With r2SCAN+rVV10, we obtain for the band of the twist of BH2 bonded to two Ge (mixed with the wag of H bonded to B and Ge; one mode per cell) at the reacting site after the step B2H6(g) → BH3* + BH3(g) (at the two atoms of one dimer (bare Ge and bare Ge)) on otherwise H-covered Si(001)-2×1, with its top layer of Ge (2.4 nm² cell) (remark: not checked against measurements; this method's intensities are noisy on Si and Ge, and weak ones by twofold or more; the product may have lower forms) an IR intensity per cell from the dynamic dipole normal to the surface of 0.0 km/mol. With GGA-PBEsol, we obtain for the band of the symmetric C-H stretch of CH3 bonded to N (2 modes per cell) at the reacting site after the step O-H* + O-Hf(C5H5)(NMe2)2* → (O)2Hf(C5H5)(NMe2)* + HNMe2 (earlier: HfCp(NMe2)3 binds at O-H and loses NMe2 as HNMe2) on a-SiO2 surface at a coverage of 4.1 OH/nm² (1.5 nm² cell) (remark: not checked against measurements; one small patch, and a learned potential made the glass; the product may have lower forms; rough, from few k-points) an infrared band strength per cell, summed over the two in-plane axes of 350 km/mol. Calculations on the band of the antisymmetric deformation of CH3 bonded to N (mixed with the umbrella of CH3 bonded to N; 8 modes per cell) at the reacting site after the step N-H* + SiMe2(NMe2)2 → N-SiMe(NMe2)2* + CH4 on β-Si3N4(0001) with NH2 and NH coverages of 6.0 and 6.0 nm⁻² (1.5 nm² cell) with rev-vdW-DF2 (remark: not checked against measurements; the product may have lower forms) yield an IR intensity per cell from the dynamic dipole normal to the surface of 31 km/mol. With rev-vdW-DF2, we obtain for the band of the antisymmetric deformation of CH3 bonded to N (mixed with the antisymmetric deformation of CH3 bonded to Si; 4 modes per cell) at the reacting site after the step O-H* + SiMe2(NMe2)2 → O-SiMe2(NMe2)* + HNMe2 on hydroxylated (0001) surface of α-Al2O3 at a bridging OH coverage of 15.3 nm⁻² (1.4 nm² cell) (remark: not checked against measurements; the product may have lower forms) an IR intensity per cell from the dynamic dipole normal to the surface of 12 km/mol.